DFT (r2SCAN) gives Ba3Pt8Au (R3m, rhombohedral) an interband ε2 (0.5 eV) of 38, an interband ε2 (0.75 eV) of 29, an interband ε2 (1 eV) of 19, an interband ε2 (1.25 eV) of 19, an interband ε2 (1.5 eV) of 18 and an interband ε2 (2 eV) of 24. DFT (r2SCAN) predicts that Sc4NiPt5 (C2/m, monoclinic) has a shear modulus of 45.0 GPa, a Young's modulus of 123 GPa, a Poisson ratio of 0.36, a density of 11.7 g/cm³, a hydrostatic bulk modulus of 145 GPa and a universal anisotropy index of 0.73. DFT (r2SCAN) gives BaHf(PO4)2 (P-3, trigonal) an electrons per atom (filled shells, Ba 5p) of 6.0, a band centre from the valence band top (filled shells, Ba 5p) of -10.23 eV, an electrons per atom (filled shells, Hf 5d) of 1.7, a band centre from the valence band top (filled shells, Hf 5d) of -4.16 eV, an electrons per atom (filled shells, P 3p) of 1.0 and a band centre from the valence band top (filled shells, P 3p) of -4.83 eV. DFT (r2SCAN) gives Y2ScGaO (P4/mmm, tetragonal) a nearest neighbours (Sc–O) of 2.16 Å, a nearest neighbours (Y–O) of 2.36 Å and a nearest neighbours (Y–Ga) of 3.20 Å. DFT (r2SCAN) gives Tb3Cu4Ge4 (Immm, orthorhombic) a colour CIELAB (L*) of 73, a colour CIELAB (a*) of 4, a colour CIELAB (b*) of -2 and a colour CIELAB (C*) of 4. hybrid DFT (HSE06) predicts that TlAc(BO3)2 (C2/c, monoclinic) has a theoretical least direct gap of 2.98 eV, a theoretical band gap with spin-orbit coupling of 2.65 eV and a theoretical least direct gap with spin-orbit coupling of 2.97 eV. r2SCAN with spin–orbit coupling predicts that ScNpO4(OH)2 (P-1) has a valence spin splitting of 0.00 meV, a valence spin splitting coefficient α of 0.00 eV Å, a conduction spin splitting of 0.00 meV and a conduction spin splitting coefficient α of 0.00 eV Å. hybrid DFT (HSE06) gives Li6O(AsO4)I (F-43m, cubic) a theoretical least direct gap of 5.43 eV, a theoretical band gap with spin-orbit coupling of 5.21 eV and a theoretical least direct gap with spin-orbit coupling of 5.27 eV. DFT (r2SCAN) predicts that La2Cu4Ga3Sn (P-4m2, tetragonal) has a width of hyperbolic range of 0.00 eV and a mean interband ε2 from 800 to 2500 nm of 31. DFT (r2SCAN) gives MnPtGa (P-6m2) a formation energy of -0.6 eV/atom. DFT (r2SCAN) predicts that ordered Y3CTe1.5S0.5 (C2/m, monoclinic) has an elastic constant (C11) of 161 GPa, an elastic constant (C12) of 42.0 GPa, an elastic constant (C13) of 51.6 GPa, an elastic constant (C22) of 161 GPa, an elastic constant (C23) of 51.6 GPa and an elastic constant (C33) of 160 GPa. r2SCAN+rVV10 gives the 121Sb Mössbauer effect in Cu2MgSbSe4 (I-42m, tetragonal) an isomer shift against InSb (Sb) of -5.38 mm/s, a quadrupole coupling (Sb) of -1.11 mm/s, a field gradient Vzz (Sb) of 2.53 ×10²¹ V/m² and a field gradient's asymmetry (Sb) of 0.00. r2SCAN+rVV10 predicts that Na4CdP2 (R-3m, rhombohedral) has a bulk over shear modulus of 1.95, a longitudinal sound speed of 4.29 km/s, a transverse sound speed of 2.37 km/s, a mean sound speed of 2.64 km/s, a Debye temperature of 266 K and a minimum lattice thermal conductivity of 0.57 W/(m K). DFT (r2SCAN) gives La2Cu2Ga (Cmmm, orthorhombic) an absorption of a small sphere in water (400 to 700 nm) of 20 μm²/μm³ and an absorption of a small sphere in water (700 to 1350 nm) of 5.7 μm²/μm³. DFT (r2SCAN) gives Sc4CSe3 (Cmmm) a nearest neighbours (Sc–C) of 2.31 Å and a nearest neighbours (Sc–Se) of 2.66 Å. DFT (r2SCAN) gives Sc3Hf4ZrN8 (R-3m, rhombohedral) a nearest neighbours (Hf–N) of 2.24 Å, a nearest neighbours (Sc–N) of 2.27 Å and a nearest neighbours (Zr–N) of 2.28 Å. DFT (r2SCAN) gives SrAgAlF6 (P-31c, trigonal) a nearest neighbours (Al–F) of 1.81 Å, a nearest neighbours (Sr–F) of 2.46 Å and a nearest neighbours (Ag–F) of 2.47 Å. hybrid DFT (HSE06) gives Rb2KNpF6 (P21/c) a theoretical band gap of 2.5 eV. DFT (r2SCAN) predicts that Zr3Ni4Al2 (C2/m, monoclinic) has an elastic constant (C46) of 8.9 GPa. r2SCAN+rVV10 predicts that K3PrAc2Se6 (C2/m, monoclinic) (remark: 4f levels left out) has an energy above hull of 5 meV/atom, a density of 4.98 g/cm³ and a formation energy with spin-orbit coupling of -2.056 eV/atom. DFT (r2SCAN) predicts that In3Ga3Sn (R-3, rhombohedral) (remark: elastically unstable) has an elastic constant (C11) of 64.0 GPa, an elastic constant (C12) of 49.2 GPa, an elastic constant (C13) of 32.9 GPa, an elastic constant (C33) of 63.9 GPa, an elastic constant (C44) of 3.7 GPa and an elastic constant (C14) of -7.6 GPa. DFT (r2SCAN) gives Mg2Co3Cu (R-3m, rhombohedral) an electrons per atom (filled shells, Co 3d) of 7.9, a band centre from the Fermi level (filled shells, Co 3d) of -2.38 eV, an electrons per atom (filled shells, Cu 3d) of 9.8 and a band centre from the Fermi level (filled shells, Cu 3d) of -3.29 eV. DFT (r2SCAN) gives Pd4Pt2Au (C2/m, monoclinic) an elastic constant (C46) of 5.3 GPa. r2SCAN+rVV10 predicts that SrSb2 (Cmm2) has a mean Bader basin volume (Sr) of 20.1 Å³ and a mean Bader basin volume (Sb) of 37.5 Å³. DFT (r2SCAN) gives La10MgTi7O30 (P3, trigonal) an electron density of states mass of 8.5 m_e, an effective density of conduction states at 300 K of 6.3e+20 per cm³, a distance to the next conduction band of 0.00 eV, a hole mass of 4.2 m_e, a hole density of states mass of 6.6 m_e and an effective density of valence states at 300 K of 4.3e+20 per cm³. DFT (r2SCAN) predicts that La3RhIn2Al3 (P-62m, hexagonal) has a resistivity times mean free path along worst axis of 53.0 ×10⁻¹⁶ Ω m². DFT (r2SCAN) predicts that Ag8AuF6 (P-3, trigonal) has a theoretical band gap of 0.0 eV. r2SCAN shifted to the HSE06 gap with spin–orbit coupling gives IrAsCl2 (P3m1) an onset of direct absorption at 1 per μm of 2.98 eV, a theoretical onset above band gap of 0.26 eV, an onset of direct absorption at 10 per μm of 3.26 eV, a direct absorption at 589 nm of 0.00 per μm and an efficiency of an ideal solar cell 0.5 μm thick by direct absorption of 4.6 %. r2SCAN+U gives Ba2YCr3O8 (P4/mmm, tetragonal) a field gradient Vzz (Ba) of 7.39 ×10²¹ V/m², a field gradient's asymmetry (Ba) of 0.00, a quadrupole coupling size (Ba) of 42.2 MHz, a highest NQR line (Ba) of 21.1 MHz, a field gradient Vzz (Y) of -0.73 ×10²¹ V/m² and a field gradient's asymmetry (Y) of 0.00. DFT (r2SCAN) gives Ti2CrNi (P4/mmm) a plasma frequency of 4.43 eV, a rms Fermi velocity of 3.46 ×10⁵ m/s, a resistivity times mean free path of 9.43 ×10⁻¹⁶ Ω m², a lowest plasma frequency of 3.87 eV, a highest plasma frequency of 4.69 eV and a resistivity times mean free path along best axis of 8.54 ×10⁻¹⁶ Ω m². r2SCAN+rVV10 predicts that Cs3AuSe (P21/m) has a mean Bader basin volume (Cs) of 39.8 Å³, a mean Bader basin volume (Au) of 37.4 Å³ and a mean Bader basin volume (Se) of 47.9 Å³. DFT (r2SCAN) gives Pt5In2S6 (P21/c, monoclinic) a band centre from the valence band top (filled shells, S 3p) of -4.80 eV.